DFT results

| Crystal | Space group | Theory | Result |
|---|---|---|---|
| Rb2KLuBr6 (rubidium potassium lutetium bromide) | P2_1/c | r2SCAN+rVV10 | ΔEf -2.06 eV atom⁻¹ |
| half-Heusler BiPdSc | F-43m | r2SCAN+rVV10 | D_calc 8.95 g/cm³; E_hull (compound itself excluded from the hull) -140 meV atom⁻¹; crystal binding energy relative to isolated atoms 4.65 eV atom⁻¹ |
| Al2BaSe2S2 | Cccm | hybrid DFT (HSE06) | ΔEf -1.58 eV atom⁻¹ |
| Np-Tc compound NpTc2 | I4_1/amd | DFT (r2SCAN) | maximum local magnetic moment 3.17 μB; abs(P(EF)) 33 % |
| Al3VO6 (aluminum vanadium oxide) | C2 | r2SCAN+U | maximum local magnetic moment 1.49 μB; saturation magnetic polarisation Js 0.00 T; magnetic energy difference ΔE = E_other − EFM (lowest-energy other order) -41 meV per magnetic atom |
| TcP2O7 | I-42d | DFT (r2SCAN) | magnetic moment 0.00 μ_B/atom |
| Ba9Sr11O20 (barium strontium oxide) | P4/mmm | DFT (r2SCAN) | D_calc 5.46 g/cm³; E_hull (compound itself excluded from the hull) 27 meV atom⁻¹; crystal binding energy relative to isolated atoms 5.22 eV atom⁻¹ |
| CuSe2O5 | C2/c | DFT (PBE) | ΔEf -0.69 eV atom⁻¹ |